Computed values

formula & case & theory & remark & most stable defect charge state with the Fermi energy at the amorphous In$_{2}$O$_{3}$ valence-band edge [e] & stable charge state with the Fermi level at the conduction band minimum of a-In$_{2}$O$_{3}$ [e] \\
\hline
interstitial O near the a-HfO$_{2}$/a-In$_{2}$O$_{3}$ interface & 6.9 Å into the amorphous In2O3 from interface 1, bonded to 2 O at charge +2, bonded to 4 In at charge -2 & TASK & one site in one model; shallow levels aren't counted; its depth differs with its charge & 2 & -2 \\